Computed values

formula; space group; case; method; remark; result
cubic diamond (carbon); -; fluorine on a lattice site (FC), charge 0, spin 3/2, about C3v symmetry, nucleus: C with 4 C at 1.48 to 1.56 Å, 1.48 Å from the atom with the most spin, mean of 6 alike; PBEsol on HSE06 geometries; "a state with opposed spins is lower; not HSE06's ground state"; "isotropic ¹³C hyperfine coupling a -7.15 MHz; axial ¹³C hyperfine coupling b (A∥ = a + 2b) 0.58 MHz; net spin on the atom (in its Voronoi cell) 0.003 electrons"
Si(111) with one H bonded to every outermost Si atom; -; etch step (*Si)GeH3 + HCl(g) → *SiH + GeH3Cl(g) (HCl breaking the last Ge-Si back bond), in-plane supercell area: 1.15 nm2; transition-state theory on r2SCAN+rVV10; this method missed its lab check on barriers; "log10 of the rate of crossing the barrier in s⁻¹ (from the gas at 1 Torr, per free site, 25 °C) -22.2; log10 of the rate of crossing the barrier in s⁻¹ (from the gas at 1 Torr, per free site, 250 °C) -11.6; log10 of the rate of crossing the barrier in s⁻¹ (from the gas at 1 Torr, per free site, 600 °C) -5.9; log10 of the rate constant of crossing the barrier in s⁻¹ (from the adsorbed state, 25 °C) -15.2"
electron-impact ion-pair formation of Ir⁺ and H⁻ from gas-phase IrH; -; -; ωB97M-V//ωB97X-D3(BJ); "not checked against measurements; includes a large, rough spin-orbit shift; a ground state's spin is unsure"; thermochemical threshold energy at 0 K 11.13 eV
single Sb adatom on the Co(0001) surface; -; -; r2SCAN+rVV10; "not checked against measurements; the program warned about an electronic state"; adsorption energy from the free atom (negative if bound) -3.981 eV
cadmium sulfide (CdS); P63mc, #186; (0001) intrinsic stacking fault with ...ABABCBCB... stacking, εzz = −3% (z ∥ plane normal), enthalpy at the corresponding fixed σzz; HSE06 on r2SCAN geometries; not checked against measurements; fault energy 7.8 mJ/m²
am-Ga2O3; -; "O atom (neighbours Ga at 1.85 Å (which has 3 O), Ga at 1.89 Å (5 O), Ga at 1.99 Å (5 O); 5.03 Å from the defect) at an O vacancy holding two H (charge +1; as one H on metal and a hydroxyl; the missing O was bonded to 3 Ga; nearest metals Ga at 2.0 Å, Ga at 2.2 Å, Ga at 2.6 Å, Ga at 2.7 Å and Ga at 2.9 Å)"; HSE06 on r2SCAN geometries; "not checked against measurements; a learned potential made the glass; this form is never the stable one in HSE06"; "isotropic ¹⁷O hyperfine coupling -65.5 MHz; principal ¹⁷O hyperfine value (smallest in size) -55.3 MHz; principal ¹⁷O hyperfine value (middle in size) -56.3 MHz; principal ¹⁷O hyperfine value (largest in size) -84.8 MHz"
the gas-phase reaction Si(CH3)3(NHSi(CH3)3) + Si(OH)3(Si(OH)3) → Si(CH3)3(Si(OH)3) + Si(CH3)3(NHSi(OH)3); -; "second reactant: a molecular model of an oxygen vacancy, which is an Si-Si bond; surface modeled: silica"; transition-state theory with Eckart tunneling on ωB97M-V//ωB97X-D3(BJ); not checked against measurements; "log10 of the rate constant in cm³ molecule⁻¹ s⁻¹ (100 °C, high-pressure limit) -34.2; log10 of the rate constant in cm³ molecule⁻¹ s⁻¹ (200 °C, high-pressure limit) -31.0; log10 of the rate constant in cm³ molecule⁻¹ s⁻¹ (300 °C, high-pressure limit) -28.9; log10 of the rate constant in cm³ molecule⁻¹ s⁻¹ (400 °C, high-pressure limit) -27.4"
Al-terminated Al3Ta(110) slab carrying adsorbed Al(CH3CH(CH2)CH3)Br2; -; -; detailed balance with unit sticking on r2SCAN+rVV10//rev-vdW-DF2; the same calculation in rev-vdW-DF2 missed its lab check on binding energies; "log10 of the desorption rate constant in s⁻¹ (200 °C) -5.9; log10 of the desorption rate constant in s⁻¹ (300 °C) -1.7; log10 of the desorption rate constant in s⁻¹ (400 °C) 1.2"
the aqueous cleavage of the Ga-P bond of Ga(OH)2(H2O)-PH2 (a cluster model of GaP) by OH⁻; -; 6 further explicit waters, etchant at 1 mol/L, hydrolysis; B3LYP-D4/C-PCM; "this method missed its lab check; the metal has fewer neighbors than in many solids, so may react far more easily than its film; the metal may hold too few waters; ωB97M-V's barriers on metals are below measured ones"; Gibbs energy rise at 25 °C (between the two points that set ωB97M-V's barrier) 94.0 kJ/mol
reaction HfHF2(g) + e⁻ → HfHF(g) + F⁻(g); -; -; ωB97M-V//ωB97X-D3(BJ); "not checked against measurements; spin-contaminated"; thermochemical threshold energy at 0 K 3.62 eV
pristine RuAl(110); -; "Cl atom (in Cl4W; bonded to W, and to Ru of the surface) of reacted WCl6 (split into Cl4W (on Al and Ru) and 2 × Cl (on Al and Ru)), adsorption density 1.00 nm⁻²"; r2SCAN ΔSCF on r2SCAN+rVV10 geometries; "its lab check passed, but had no case like this; other products may be lower"; core-level Cl 2p3/2 binding energy (from the Fermi level, calibrated to one measured line) 198.72 eV
O_S substitutional impurity in free-standing monolayer SnS with a puckered honeycomb lattice; -; -; r2SCAN+rVV10+SOC; "one charge is never the lowest in HSE06 (negative U); an unsure charge correction; such values missed their lab check"; "transition level above valence band (+2/+1) -0.05 eV; transition level below conduction band (+2/+1) 1.83 eV; transition level relative to the vacuum level (+2/+1) -5.01 eV"